Calculated properties

epsilon-hafnium(II) hydride / HSE06 + SOC / electrical conductivity per relaxation time σ/τ of the undoped material at 300 K: 280 ×10¹⁸ per Ω m s / electrical conductivity per relaxation time σ/τ of the undoped material at 600 K: 280 ×10¹⁸ per Ω m s / electrical conductivity per relaxation time σ/τ of the undoped material at 900 K: 290 ×10¹⁸ per Ω m s
mercuric molybdate (HgMoO4) [C2/c], at a temperature of 300 K / DFT (r2SCAN) / frequency below which phonons contribute 50% of κL in 100 nm grains: 57 cm^-1 / frequency below which phonons contribute 90% of κL in 100 nm grains: 313 cm^-1